Simulation summary

According to r2SCAN+rVV10 shifted to the HSE06 gap, BaInSb (Cm) has a theoretical absorption onset energy minus bandgap of 0.41 eV, a direct absorption edge (α = 10 μm⁻¹) of 1.09 eV, a direct optical absorption coefficient α at λ = 589 nm of 47 per μm and a η_max of an ideal 0.5 μm thick solar cell (direct transitions only) of 12.5 %.